Simulation summary

Crystal	Case	Theory	Remark	Integrated IR absorption intensity per cell, polarised along the surface normal [km/mol]
hydroxylated (101) face of α-cristobalite SiO2 with 4.9 OH nm⁻² present as single silanols	band of the skeletal bend at Si bonded to two C, N and O (mixed with the Si-N stretch of N bonded to two C and Si; skeletal bend at N bonded to two C and Si; one mode per cell) at the reacting site after the step O-H* + SiMe3(NC4H8) → O-SiMe2(NC4H8)* + CH4, slab model with a cell area of 1.6 nm²	r2SCAN+rVV10	not checked against measurements; the product may have lower forms; less sure, as it couples to atoms that were held	13